With DD-PBE0 on HSE06 geometries, we obtain for P substituting for C adjacent to Mg substituting for Si (P_C–Mg_Si) in 4H-silicon carbide (4H polytype, charge +1, spin 1, on the quasi-cubic site of C and the quasi-cubic site of Si, about Cs symmetry, nucleus: Si with 4 C at 1.86 to 1.92 Å, 1.89 Å from the atom with the most spin, mean of 2 alike) a Voronoi atomic spin population ρ of 0.013 electrons.
With r2SCAN on HSE06 geometries, we obtain for Cd at a substitutional site (Cd_Ge) in alpha-germanium (at the measured lattice, charge -1, spin 1/2, about Cs symmetry, nucleus: Cd with 4 Ge at 2.51 to 2.58 Å, part of the defect, 2.58 Å from the atom with the most spin) (remark: probably depends on the cell's size; sensitive to the k-mesh) a Voronoi atomic spin population ρ of 0.073 electrons.
Calculations on Mn substituting for La (Mn_La) in hexagonal lanthanum oxide (P-3m1) (charge +2, spin 1, about C3v symmetry, nucleus: La with 7 O at 2.32 to 2.85 Å, 3.43 Å from the atom with the most spin, mean of 3 alike) with r2SCAN on HSE06 geometries yield a Voronoi atomic spin population ρ of 0.005 electrons.
Calculations on Na substituting for Ga (Na_Ga) in zincblende gallium arsenide (charge -1, spin 1/2, about C3v symmetry, nucleus: As with 3 Ga at 2.44 Å and 1 Na at 2.68 Å, with the most spin) with DD-PBE0 on HSE06 geometries yield a Voronoi atomic spin population ρ of 0.456 electrons.
With PBEsol on HSE06 geometries, we obtain for Sr on Hf's site next to a vacancy of O in monoclinic HfO2 (P21/c) (charge +1, spin 1/2, on the O site with 3 Hf at a mean 2.08 Å, about C1 symmetry, nucleus: Sr with 7 O at 2.29 to 3.08 Å, part of the defect, 2.34 Å from the atom with the most spin) (remark: this charge is never the stable one) a Voronoi atomic spin population ρ of 0.010 electrons.
Calculations on a N-on-O antisite adjacent to a N-on-O antisite (N_O–N_O) in sinoite (disilicon dinitride oxide) (charge +1, spin 1/2, about Cs symmetry, nucleus: Si with 4 N at 1.69 to 1.84 Å, 2.7 Å from the atom with the most spin, mean of 2 alike) with DD-PBE0 on HSE06 geometries yield a Voronoi atomic spin population ρ of 0.007 electrons.
Calculations on Zn at a substitutional site adjacent to Bi at a substitutional site (Zn_Si–Bi_Si) in silicon-I (charge 0, spin 1/2, about Cs symmetry, nucleus: Si with 4 Si at 2.35 to 2.36 Å, 6.05 Å from the atom with the most spin, mean of 2 alike) with DD-PBE0 on HSE06 geometries (remark: probably depends on the cell's size) yield a Voronoi atomic spin population ρ of 0.024 electrons.
With DD-PBE0 on HSE06 geometries, we obtain for Hf on Al's site next to Sc on Al's site in wurtzite AlN (P63mc) (charge -1, spin 1, about Cs symmetry, nucleus: Al with 4 N at 1.87 to 1.92 Å, 4.63 Å from the atom with the most spin) a Voronoi atomic spin population ρ of 0.010 electrons.